Calculations on a C atom (bonded to H, O and 2 C) of intact adsorbed iPrOH on Ru(0001), with a quarter layer of O in hcp hollows (2×2) (coverage 0.99 per nm²) with r2SCAN ΔSCF on r2SCAN+rVV10 geometries yield a core-level C 1s binding energy (from the Fermi level, calibrated to one measured line) of 286.44 eV. With ωB97M-V//ωB97X-D3(BJ), we obtain for gaseous SiH(NHMe2) (name: (dimethylamine)hydridosilicon) (remark: not checked against measurements) an adiabatic ionization energy of 5.89 eV. With r2SCAN, we obtain for the V_N–F complex in tungsten mononitride (WN) [Pm3̄m] (remark: not checked against measurements; the lowest interstitial has a host atom off its site, which may take a high barrier to reach; in the undisturbed crystal it would dissolve less, bind to vacancies much more strongly and perhaps move faster) a log10 of the vacancies per host atom needed to trap half of the F (100 °C) of -43.9, a log10 of the vacancies per host atom needed to trap half of the F (400 °C) of -24.2 and a log10 of the vacancies per host atom needed to trap half of the F (800 °C) of -15.0. Calculations on thermal Ir ALD on Ir(111) with IrCl₃ as precursor and AlH₃(N(CH₃)₃) as co-reactant (doses: 10 Pa for 2 s then 100 Pa for 10 s, with 5 s purges) with a mean-field microkinetic model on rev-vdW-DF2 (worse than guessing on published processes) (remark: this model missed its lab check; some by-products' volatility is assumed; no growth of Ir, with solid C favoured; that may be false, as this functional puts deposition too far uphill; growth may be false, as a reactant would probably just condense) yield a net Ir growth per cycle (100 °C) of 0.013 atoms/nm². With rev-vdW-DF2, we obtain for a 2-atom Mo cluster on bare β-Si3N4(0001) (unreacted with the surface) (remark: the same calculation in r2SCAN+rVV10 missed its lab check; an atom lies within the surface; the surface is metastable, as it has a lower form; the flat form isn't level) an energy of the heaped or upright form less the flat-lying form of -0.53 eV. With DD-PBE0, we obtain for interstitial F in amorphous In-Ga oxide (In:Ga = 1:1) (at a site where it rests at charge -1 as a fluoride ion, with F bonded to In at 2.26 Å, In at 2.30 Å, Fermi level at the conduction band minimum, against ½F2) (remark: a learned potential made the glass; not checked against measurements; one site in one model) a formation energy (charge -1) of -3.27 eV. With HSE06-D3//r2SCAN+rVV10, we obtain for ZrCp(NMe2)3 adsorbed on chlorinated monoclinic HfO2(-111), with 2.3 terminal Cl and 6.9 bridging Cl per nm² (coverage 0.76 per nm², intact) (remark: not checked against measurements) an adsorption energy (negative if bound) of -0.91 eV. Calculations on isopropoxodimethylaluminium adsorbed on a full inhibitor layer of (dimethylamino)trimethylsilane (bound by SiMe3(NMe2) + H* → SiC3H9* + C2H7N; 2.7 per nm²) on amorphous Al₂O₃ film surface with an areal OH density of 7.2/nm² (lateral cell area 1.11 nm², under 10 Pa of gas) with transition-state theory on r2SCAN+rVV10 (remark: not checked against measurements; one patch of a glass that a learned potential made; the slab has a lower form; with estimated vibrations) yield a log10 of the equilibrium fractional coverage by the intact molecule, ignoring reactions (250 °C) of -6.7. With HSE06 on r2SCAN geometries, we obtain for a Zn atom (bonded to 4 O; 3.68 Å from the defect) at interstitial H (charge +1; as a hydroxyl; nearest metals Ga at 2.4 Å, Zn at 2.5 Å, Ga at 3.1 Å, In at 3.2 Å and Zn at 3.7 Å) in amorphous indium gallium zinc oxide with an atomic ratio of In:Ga:Zn = 3:2:1 (remark: such values missed their lab check; a learned potential made the glass) a quadrupole coupling C_Q of ⁶⁷Zn of 20.9 MHz. With HSE06-D3//r2SCAN+rVV10, we obtain for GaCl3 adsorbed on hydroxylated wurtzite ZnO(0001), with 5.6 bridging OH per nm² (coverage 0.92 per nm², intact) (remark: not checked against measurements; partly dissociated, with a bond stretched by over 18%; the slab has an unscreened polarization field; counts from the monomer, though the vapour can be largely dimers; at best metastable, as a reacted form is lower in r2SCAN+rVV10; a bond of the surface opens) an adsorption energy (negative if bound) of -3.35 eV. Calculations on the reaction [C4H9O3P]H* + HfCl4 → [C4H9O3P]HfCl3* + HCl at a full inhibitor layer of butylphosphonic acid (bound by BuPO3H2 → PC4H10O3* + ½ H2; 5.9 per nm²) on clean Mo(110) (lateral cell area 1.54 nm², under 10 Pa of gas) with transition-state theory on r2SCAN+rVV10 (remark: not checked against measurements; from a constrained structure, not a true saddle; the final products' energy is unknown; with estimated vibrations) yield a log10 of the net rate per site in s⁻¹, ignoring competing reactions (150 °C) of -50.4, a log10 of the net rate per site in s⁻¹, ignoring competing reactions (250 °C) of -40.8 and a log10 of the net rate per site in s⁻¹, ignoring competing reactions (350 °C) of -34.3. With rev-vdW-DF2, we obtain for cyclo[CH(SiCl)CHCHCHCH] adsorbed on Si-terminated PtSi(011) (axes b < a < c) a shortest bond from adsorbate Si to surface Pt of 2.46 Å, a shortest bond from adsorbate Si to surface Si of 2.47 Å, a shortest bond from adsorbate C to surface Si of 1.95 Å, a Cl-Si bond length within the adsorbate of 2.11 Å, a Si-C bond length within the adsorbate of 1.98 Å and a longest C-C bond length within the adsorbate of 1.57 Å. With r2SCAN+rVV10, we obtain for one HCl molecule in amorphous C₉₆H₅₄ (a-C:H, [H] = 36 at.%) (in one cell's bottleneck window, ringed by 17 C atoms, centered 1.51 Å from the nearest glass atom before guest insertion, minimum H–C separation 1.92 Å) (remark: not checked against measurements; the glass is a bond-switching model; for the intact gas, which may also react with the glass) a barrier to permeation (highest point of the easiest path through the glass, relative to the free gas) of 2.46 eV, a barrier to diffusion (highest point of the easiest path through the glass, relative to the lowest site) of 2.79 eV and a zero-point correction to the barrier to permeation of 0.07 eV. With r2SCAN, we obtain for a Ga atom (bonded to 4 O; to 5 O without the defect; 2.35 Å from the defect) at an O vacancy (charge 0; the missing O was bonded to 4 Ga; nearest metals Ga at 1.3 Å, Ga at 1.6 Å, Ga at 2.3 Å, Ga at 2.3 Å and Ga at 3.4 Å) in amorphous In-Ga-O with In:Ga = 1:5 (remark: such values missed their lab check; a learned potential made the glass; the sign means little, as η is near 1) a quadrupole coupling C_Q of ⁷¹Ga of -13.3 MHz and a field-gradient asymmetry η of 0.98. With r2SCAN on r2SCAN+rVV10 geometries, we obtain for a Hf atom (in Cl2HHf; bonded to H and 2 Cl, and to 2 O of the surface) of the adsorbed product of the step O-HfCl3* + H2 → O-HfHCl2* + HCl (earlier: HfCl4 binds at O-H and loses Cl as HCl) on (101) surface of α-cristobalite SiO₂ with a single-silanol density of 4.9 nm⁻² (coverage 0.61 × 10¹⁴ cm⁻²) (remark: the product may have lower forms) a Bader charge of Hf (ground state) of 2.39 e, a Bader charge of Hf (with the core hole, counting its charge) of 2.42 e and an adsorbate's gain of Bader electrons with the core hole (which overstates the charge transfer) of 0.31. With RPBE ΔSCF on r2SCAN+rVV10 geometries, we obtain for a surface Ru atom (bonded to 6 Al and 4 Ru, and to 2 C and Ru of the adsorbate; 0.2 Å above the adsorbate-free surface's top heavy atom) beside reacted Ru(EtCp)2 (split into C14H17Ru (on Al and Ru) and H (on Ru)) on clean RuAl(110) slab (coverage 1.00 × 10¹⁴ cm⁻²) (remark: its lab check passed, but had no case like this; its calibration, in a metal, may not carry over; other products may be lower) a core-level Ru 3d5/2 binding energy (from the Fermi level, calibrated to one measured line) of 279.17 eV. Calculations on a Ga atom (bonded to 4 O; 3.65 Å from the defect) at interstitial H (charge +1; as a hydroxyl; nearest metals Ga at 2.3 Å, Zn at 2.5 Å, Zn at 2.7 Å, In at 2.8 Å and In at 3.5 Å) in amorphous InGaZnO4 (cooled at 270 K/ps) with r2SCAN (remark: such values missed their lab check; a learned potential made the glass; includes a lasting rearrangement of the glass) yield a quadrupole coupling C_Q of ⁷¹Ga of 10.4 MHz and a field-gradient asymmetry η of 0.16. Calculations on the first intermediate in the aqueous cleavage of the Ge-Ge bond of Ge(GeH3)3-GeH3 (a cluster model of germanium) by water (3 further explicit waters, in pure water, direct path with no adduct; at this point: with the bond broken and a new group on the center) with ωB97M-V/SMD//B3LYP-D4 yield an intrinsic atomic orbital charge on the central Ge of 0.42 e, an intrinsic atomic orbital charge on the leaving Ge of -0.37 e and a Ge-O Wiberg bond order (new bond) of 0.69. Calculations on the gas-phase reaction Bi(NEt2)3 + NH3 → Bi(NH2)(NEt2)2 + HNEt2 with transition-state theory on ωB97M(2)//PBE0-D3(BJ) (remark: not checked against measurements; the barrier from the reactants' complex may be much higher) yield a log10 of the rate per molecule in s⁻¹ under 100 Pa of the co-reactant (200 °C) of -5.0, a log10 of the rate per molecule in s⁻¹ under 100 Pa of the co-reactant (300 °C) of -3.8 and a log10 of the rate per molecule in s⁻¹ under 100 Pa of the co-reactant (400 °C) of -2.9. Calculations on the etch step (*Si)2(*SiH)SiH + H2O(g) → (*Si)(*SiH)SiH(OH) + *SiH (H2O breaking the Si-Si back bond) on mono-H-terminated Si(100)-(2×1) (one H bonded to each dimer atom) (1.18 nm² surface cell) with ωB97M-V//r2SCAN+rVV10 with a CCSD(T) cluster correction (remark: r2SCAN+rVV10 missed its lab check on barriers) yield an activation barrier (from the adsorbed state) of 1.81 eV, a transition-state energy (relative to the separated reactants) of 1.57 eV, a reverse barrier of 1.58 eV and an overall barrier (largest rise from any state to a later one) of 1.81 eV. Calculations on the Σ21 (541)[-111] symmetric tilt grain boundary in CsCl-type IrAl with r2SCAN yield a radius of the largest interstitial hole, to the nearest nucleus of 2.10 Å. With optB88-vdW//rev-vdW-DF2, we obtain for Si-terminated IrSi(011) slab (axes b < a < c) carrying adsorbed SiICH₂CHCH₂ (remark: the same calculation in rev-vdW-DF2 missed its lab check) a formation energy (against CH4(g), SiH4(g), HI(g) and H2(g)) of -0.18 eV. With HSE06-D3//r2SCAN+rVV10, we obtain for NbCl₅ on a free-standing MoS₂ monolayer (molecular adsorption, coverage 0.72 nm⁻²) (remark: not checked against measurements) an adsorption energy (negative if bound) of -0.83 eV. With r2SCAN, we obtain for interfacial P in the Ir(111)/N-TiN(111) coincidence interface (N-terminated TiN) (one impurity atom per 1.02 nm², near-coincidence match of 16:13 surface cells, in-plane rotation 13.9°, misfit accommodated by straining TiN 0.8% and 0.8%) (remark: this method missed its lab check; an idealized interface, with no sites tried inside the TiN) a Rice-Wang change in the work of separation per solute atom (negative if embrittling) (solute on the TiN fracture surface) of -0.04 eV and a change in the work of separation per area (solute on the TiN fracture surface) of -0.01 J/m².